BaPb2Te2Se (Immm) by r2SCAN meta-GGA -> Hill shear modulus 17.32 GPa, Hill-averaged Young's modulus 45.43 GPa, Poisson's ratio (Voigt–Reuss–Hill average) 0.311, aggregate compressional wave velocity V_P 3.035 km s⁻¹, polycrystalline transverse sound velocity 1.588 km s⁻¹
SnPb2CdS4 (C2/m, monoclinic), on the lattice of MgPb2SnS4 by r2SCAN meta-GGA -> Hill shear modulus 27.91 GPa, Hill-averaged Young's modulus 73.55 GPa, Poisson's ratio (Voigt–Reuss–Hill average) 0.318, aggregate compressional wave velocity V_P 3.948 km s⁻¹, polycrystalline transverse sound velocity 2.042 km s⁻¹
CaPtN (P42/mmc) by SevenNet-l3i5 (machine-learned potential) -> Hill shear modulus 40.39 GPa, Hill-averaged Young's modulus 105.9 GPa, stiffness matrix element C11 277.3 GPa, stiffness matrix element C12 69.76 GPa, stiffness matrix element C13 50.80 GPa, stiffness matrix element C33 85.55 GPa
BaMgTe2 (P4/mmm) by r2SCAN meta-GGA -> Hill shear modulus 19.92 GPa, Hill-averaged Young's modulus 50.33 GPa, stiffness matrix element C11 61.64 GPa, stiffness matrix element C12 30.87 GPa, stiffness matrix element C13 13.76 GPa
Ta5WNb6 (Immm) by SevenNet-l3i5 (machine-learned potential) -> Hill shear modulus 14.22 GPa, Hill-averaged Young's modulus 41.65 GPa, Poisson's ratio (Voigt–Reuss–Hill average) 0.464, aggregate compressional wave velocity V_P 4.114 km s⁻¹, polycrystalline transverse sound velocity 1.065 km s⁻¹, Debye temperature Θ_D from the average sound velocity 137.7 K
Al5IrTi2 (C2/m, monoclinic) by PET-OMat-S (machine-learned potential) -> Hill shear modulus 53.78 GPa, Hill-averaged Young's modulus 141.3 GPa, Poisson's ratio (Voigt–Reuss–Hill average) 0.313, aggregate compressional wave velocity V_P 5.935 km s⁻¹, polycrystalline transverse sound velocity 3.094 km s⁻¹, Debye temperature Θ_D from the average sound velocity 412.3 K
Ni3PdPt (Imm2, orthorhombic) by MACE-MPA-0 (machine-learned potential) -> Hill shear modulus 71.77 GPa, Hill-averaged Young's modulus 192.3 GPa, Poisson's ratio (Voigt–Reuss–Hill average) 0.340, aggregate compressional wave velocity V_P 4.916 km s⁻¹, polycrystalline transverse sound velocity 2.421 km s⁻¹, Debye temperature Θ_D from the average sound velocity 344.6 K
RhTeBr (P3m1, trigonal) by rev-vdW-DF2 -> Hill shear modulus 16.10 GPa, Hill-averaged Young's modulus 41.53 GPa, stiffness matrix element C11 94.14 GPa, stiffness matrix element C12 33.80 GPa, stiffness matrix element C13 19.22 GPa
ZrSc2Ba3O9 (P-3m1, trigonal) by MACE-MPA-0 (machine-learned potential) -> Hill shear modulus 54.26 GPa, Hill-averaged Young's modulus 141.8 GPa, stiffness matrix element C11 191.2 GPa, stiffness matrix element C12 82.81 GPa, stiffness matrix element C13 92.92 GPa, stiffness matrix element C33 179.4 GPa
Pd3Bi (I4/mmm) by PET-OMat-S (machine-learned potential) -> Hill shear modulus 24.24 GPa, Hill-averaged Young's modulus 68.15 GPa, stiffness matrix element C11 142.9 GPa, stiffness matrix element C12 110.5 GPa, stiffness matrix element C13 109.1 GPa, stiffness matrix element C33 143.3 GPa
Zn12Cr (Im-3, cubic), on the lattice of CrAl12 by SevenNet-l3i5 (machine-learned potential) -> Hill shear modulus 8.41 GPa, Hill-averaged Young's modulus 24.02 GPa, stiffness matrix element C11 58.27 GPa, stiffness matrix element C12 54.00 GPa, stiffness matrix element C44 19.01 GPa, Poisson's ratio (Voigt–Reuss–Hill average) 0.428
Pd12AuPb3 (P4/mmm) by PET-OMat-S (machine-learned potential) -> Hill shear modulus 37.42 GPa, Hill-averaged Young's modulus 102.5 GPa, stiffness matrix element C11 163.4 GPa, stiffness matrix element C12 114.6 GPa, stiffness matrix element C13 115.9 GPa, stiffness matrix element C33 159.6 GPa